compound	symmetry	system	method	remark	substitutional energy [eV]
Ba3Ru2NiO9	P-3m1, trigonal	Mn substitutional on Ru, 1 out of 4	r2SCAN	not the ground state	-1.54